{"compound": "amorphous form of InGaZnO4", "system": "In atom (bonded to 5 O; 3.77 Å from the defect) at an O vacancy (charge 0; the missing O was bonded to 1 In, 1 Ga and 1 Zn; nearest metals Ga at 1.8 Å, In at 2.1 Å, Zn at 2.4 Å, Ga at 2.8 Å and Ga at 3.2 Å)", "method": "DFT (r2SCAN)", "remark": "such values missed their lab check, which had only other elements; a learned potential made the glass; it may ionize in a larger cell", "¹¹⁵In quadrupole coupling C_Q (eQV_zz/h) [MHz]": 116, "η (EFG)": 0.48}